Computed values

Formula; Space group; Method; 5 nm particle formation energy from slabs optimized with a machine learning potential rather than DFT [eV per atom]
Hf2NbSi2; P4/mbm, No. 127; r2SCAN, with faces that a learned potential relaxed and DFT didn't; -0.520
β-ferrous molybdate; C2/m, No. 12; r2SCAN+U, with faces that a learned potential relaxed and DFT didn't; -1.788